Calculated properties

crystal; system; theory; remark; Si 2p3/2 chemical shift referenced to the silicon atom bonded to 2 H in the free SiH2 molecule [eV]
amorphous HfO2 with 6.7 OH groups/nm²; Si atom (bonded to 2 H, and to 2 O and 2 Hf of the surface) of intact adsorbed SiH2, coverage 0.84 per nm²; HSE06 ΔSCF on r²SCAN+rVV10 geometries; "not checked against measurements; one small patch, and a learned potential made the glass; at best metastable, as a reacted form is lower; a bond of the surface opens"; -3.12